First-principles data

Within optB88-vdW//rev-vdW-DF2, the elementary step 1,3-cyclohexadiene* → cyclo[CH2CHCHCHCHCH]* + H* over Ru(0001) (chd: 1,3-cyclohexadiene) (remark: not checked against measurements) is found to have an energy change of the surface reaction, each species adsorbed on its own of -0.72 eV.